Task: estimate the HSE12s+SOC result for the (11-20) surface of Zn4S3Te [R3m] (9.8 Å film).
Answer: calculated lowest direct bandgap 2.438 eV

Q: What does r²SCAN give for the (1 0 0) face of orthorhombic Ag₃CuIn intermetallic [#62] (13.9 Å film)?
A: The WF is 4.25 eV.